r2SCAN ΔSCF on r2SCAN+rVV10 geometries run on a-HfO2 (6.7 OH/nm²), F atom (bonded to C, and to Hf of the surface) of intact adsorbed hexafluoroacetylacetone (enol), surface coverage 0.84 nm⁻² (remark: not checked against measurements; one small patch, and a learned potential made the glass; at best metastable, as a reacted form is lower; a bond of the surface opens) finished: chemical shift ΔEb of the F 1s photoelectron line against C-bonded F (1.32 Å from its heavy-atom neighbour) in hexafluoroacetylacetone vapour = -1.19 eV, initial-state part of the F 1s shift (relative to F bonded to C in gaseous Hhfac, 1.32 Å from its heavy neighbour) = 0.22 eV, final-state (screening) part of the F 1s shift (relative to F bonded to C in gaseous Hhfac, 1.32 Å from its heavy neighbour) = -1.41 eV
PBEsol ΔSCF on r2SCAN+rVV10 geometries run on silanol-terminated SiO2 (α-cristobalite, (101) face) with 4.9 single ≡Si–OH sites per nm², F atom (in CF2; bonded to C; one of 2 alike) of reacted CF2 (turned into CHF2O (with OH from the slab, on Si)), surface coverage 0.61 nm⁻² (remark: not checked against measurements; other products may be lower) finished: EB(F 1s) − EB(F 1s, F bonded to C in CF2 gas) = -3.09 eV